Calculations on TiCo₆Ge₆ (P6/mmm) with r²SCAN yield an absolute value of eQV_zz/h at the cobalt nucleus of 17.8 MHz and a highest nuclear quadrupole resonance frequency of cobalt of 3.71 MHz. With r²SCAN, we obtain for ScHf₂Sn₂ (P4/mbm) an electric field gradient V_zz at Sc of 0.17 ×10²¹ V/m², an asymmetry parameter of the electric field gradient at Sc of 0.00, an absolute value of eQV_zz/h at the scandium nucleus of 0.923 MHz, a highest nuclear quadrupole resonance frequency of scandium of 0.198 MHz, an electric field gradient V_zz at Hf of 6.78 ×10²¹ V/m² and an asymmetry parameter of the electric field gradient at Hf of 0.06. With HSE06, we obtain for V₂MoO₈ (Cmm2) a theoretical E_gap of 2.12 eV. With r2SCAN+U, we obtain for NiPdPt₂O₆ (Cmmm) a theoretical volume deformation potential of the minimum direct band gap of -3.62 eV, a d(log moment)/d(log volume) of 0.02 and a bulk modulus of 218 GPa. With HSE06, we obtain for BaSnAs₂ (I4/mcm) a theoretical E_g (direct) of 1.26 eV, a theoretical fundamental gap including spin–orbit effects of 0.13 eV and a theoretical minimum direct band gap with spin-orbit coupling of 1.24 eV. Calculations on Rb5UO5 (C2/m) with r2SCAN+U yield a CIE L* of 32, a CIE a* of -4, a CIELAB yellow-blue coordinate b* of 6 and a metric chroma C*_ab of 7. Calculations on Ti₂CrSi₆ (C222) with r²SCAN yield a reflectance (λ = 450 nm) of 48 %, a reflectance (λ = 550 nm) of 49 %, a reflectance (λ = 633 nm) of 50 % and a reflectance (λ = 650 nm) of 49 %. Calculations on Ta₄SiC₂As (P6̄m2) with r²SCAN yield an E_form of -0.61 eV atom⁻¹. With HSE06, we obtain for Ca₂PdSnO₆ (P2₁/c) a theoretical E_g (direct) of 2.50 eV, a theoretical fundamental gap including spin–orbit effects of 2.47 eV and a theoretical minimum direct band gap with spin-orbit coupling of 2.47 eV. With r²SCAN, we obtain for HfAuSi (Pnma) an electric field gradient V_zz at Hf of -7.15 ×10²¹ V/m², an asymmetry parameter of the electric field gradient at Hf of 0.68, an absolute value of eQV_zz/h at the hafnium nucleus of 583 MHz, a highest nuclear quadrupole resonance frequency of hafnium of 119 MHz, an electric field gradient V_zz at Si of 2.83 ×10²¹ V/m² and an asymmetry parameter of the electric field gradient at Si of 0.31. Calculations on CaAl₂SiO₆ (P1) with r²SCAN yield a bulk modulus of 146 GPa. With r²SCAN, we obtain for SrAg₄Al₉ (I4/mcm) a mean Bader atomic volume of strontium of 20.6 Å^3, a mean Bader atomic volume of silver of 25.6 Å^3 and a mean Bader atomic volume of aluminum of 15.1 Å^3.